Calculated properties

NaLuO2 (R-3m), (10-10) surface, 3.8 Å film; DFT-r2SCAN; CBM depth below vacuum 2.58 eV
Cd3Zn2SSe4 (R3m), (11-20) surface, 8.3 Å film; DFT-PBEsol; CBM depth below vacuum 4.21 eV
(0 1 0) ScIn2GaN4 surface (C2/m, monoclinic), 6.4 Å thick layer; DFT-PBEsol; CBM depth below vacuum 4.42 eV
(0 1 0) BeZn3SeTe3 surface (Cm, monoclinic), 8.3 Å thick layer; DFT-r2SCAN; CBM depth below vacuum 3.12 eV
(1 0 0) AlB2N2P surface (I-4m2, tetragonal), 8.9 Å thick layer; DFT (LDA); CBM depth below vacuum 4.24 eV
PbI2, Ag dopant on a Pb site (Ag(Pb)) in a sheet, sublattice concentration 1/12; DFT-HSE06 (remark: doubtful: the run may have ended in a false, metastable or unconverged electronic or spin state); CBM depth below vacuum 6.15 eV
(0 1 0) Pb3Sn2Se5 surface (Immm, orthorhombic), 9.1 Å thick layer; DFT-HSE06; CBM depth below vacuum 3.53 eV
(11-20) Hg2Zn2SeTe3 surface (P3m1, trigonal), 8.7 Å thick layer; DFT-r2SCAN; CBM depth below vacuum 4.09 eV